First-principles data

cubic O4WZn (F-43m), vanadium-on-W substitution, doped with 25% vanadium by r2SCAN → net spin moment of the cell 1 μB, largest spin moment on one atom 0.227 μB
monoclinic SSeSn (C2), point defect Al_{Sn} (next to 2 S and 4 Se), substitution level 1/8 by PBE (remark: doubtful) → net spin moment of the cell 0.000 μB, largest spin moment on one atom 0.000 μB
trigonal GeSi2 (P3m1), point defect As_{Si} (next to 4 Si), substitution level 1/16 by r2SCAN (remark: doubtful: the moment doesn't fit the electron count, so bands are partly filled on this k-mesh) → net spin moment of the cell 0.775 μB, largest spin moment on one atom 0.040 μB
monoclinic In2N5Sc3 (C2/m), point defect Ti_{Sc} (site 1 of 2), doped with 11.1% titanium by PBE (remark: doubtful) → net spin moment of the cell 0.406 μB, largest spin moment on one atom 0.222 μB
Hf4S5ClSe2 (P3m1), far pair by r²SCAN+D3(BJ) (remark: doubtful: the moment doesn't fit the electron count, so bands are partly filled on this k-mesh) → net spin moment of the cell 0.782 μB, largest spin moment on one atom 0.048 μB
tetragonal CoNiSi2V2 (P-4m2), point defect Ta_{V}, substitution level 1/8 by PBE → net spin moment of the cell 3.099 μB, largest spin moment on one atom 0.530 μB
hexagonal La2O3 (P-3m1), point defect Va_{La} (q = 0), biaxially strained by +2% in the (0001) plane, cell of 30 atoms by PBE (remark: doubtful) → net spin moment of the cell 2.996 μB
rhombohedral MnS (R-3m), point defect Cd_{Mn}, substitution level 1/14 by PBE → net spin moment of the cell 5 μB, largest spin moment on one atom 4.074 μB
HfZr2TiO8 (Cmmm), P substituting for O (next to 1 Hf and 2 Zr), 1 in 16 by vdW-DF-C09 → net spin moment of the cell 1 μB, largest spin moment on one atom 0.583 μB
monoclinic GeO8Si3 (P2/m), point defect Va_{Si} (q = 0) (site 1 of 2), 48-atom supercell by HSE06 → net spin moment of the cell 4 μB, largest spin moment on one atom 0.542 μB
monoclinic C5Si4Sn (Cm), point defect Va_{C} (q = 0) (site 1 of 5), 30-atom supercell by LDA (remark: doubtful: the moment doesn't fit the electron count, so bands are partly filled on this k-mesh) → net spin moment of the cell 1.304 μB, largest spin moment on one atom 0.378 μB
tetragonal Bi2O2Se (I4/mmm), point defect P_{Se}, substitution level 1/5 by PBE (remark: doubtful) → net spin moment of the cell 1 μB
zircon-type HfO4Si, point defect Nb_{Hf}, substitution level 1/6 by PBEsol → net spin moment of the cell 0.999 μB, largest spin moment on one atom 0.757 μB
monoclinic CrF2 (P21/c), point defect Mn_{Cr}, -1.2% (100) epitaxial strain, dopant fraction 1/12 by vdW-DF → net spin moment of the cell 49 μB, largest spin moment on one atom 4.635 μB
rhombohedral AlGaIn2O6 (R3), point defect Va_{In} (q = 0) (site 2 of 2), 40-atom supercell by PBEsol → net spin moment of the cell 3 μB, largest spin moment on one atom 0.265 μB
beta-N4Sn3 (P63/m), point defect Ga_{Sn}, substitution level 1/12 by r2SCAN (remark: doubtful) → net spin moment of the cell 1 μB, largest spin moment on one atom 0.244 μB
rhombohedral Ni3O6Te (R3), point defect Nb_{Te}, substitution level 1/4 by PBEsol (remark: not the ground state) → net spin moment of the cell 23 μB, largest spin moment on one atom 1.551 μB
cubic O3W (Pm-3m), point defect N_{O}, substitution level 1/24 by PBE → net spin moment of the cell 1.034 μB, largest spin moment on one atom 0.265 μB
GaAl5AsP5 (Pmm2), neutral P-on-Al antisite (next to 4 P), 24-atom cell by HSE06 (remark: doubtful) → net spin moment of the cell 0.000 μB
tetragonal Al2InN4Sc (I-4), point defect Pb_{In}, -1% (001) epitaxial strain, dopant fraction 1/4 by PBEsol (remark: doubtful) → net spin moment of the cell 0.103 μB, largest spin moment on one atom 0.018 μB
hexagonal La2O2S, point defect H_{i} (q = 0), 30-atom supercell by LDA → net spin moment of the cell 1 μB, largest spin moment on one atom 0.218 μB
CdI2-type Br2Mg, point defect Te_{Br}, -0.5% (0001) epitaxial strain, dopant fraction 1/18 by PBE+D3(BJ) → net spin moment of the cell 1 μB, largest spin moment on one atom 0.309 μB
Bi2S3, point defect Sb_{S} (3-fold site) in a sheet, substitution level 1/18 by r²SCAN+D3(BJ) → net spin moment of the cell 1 μB, largest spin moment on one atom 0.361 μB
orthorhombic OZn (Imm2), point defect N_{O}, -4.5% equibiaxial strain parallel to (110), N doping level 12.5% by PBEsol (remark: doubtful) → net spin moment of the cell 0.492 μB, largest spin moment on one atom 0.179 μB